First-principles data

Formula, Case, Functional, Remark, Logarithm of the equilibrium constant (log_10 K) at 25 °C
aqueous equilibrium [Ge(OH)5]⁻ + C6H6O2 ⇌ [Ge(C6H4O2)(OH)3]⁻ + 2 H2O, "ligand, in any protonation state: catecholate", ωB97M-V/C-PCM//B3LYP-D4 with no outer waters, "not checked against measurements, and ωB97M-V/SMD's mean absolute error on binding constants is 8.1 log units", 9.8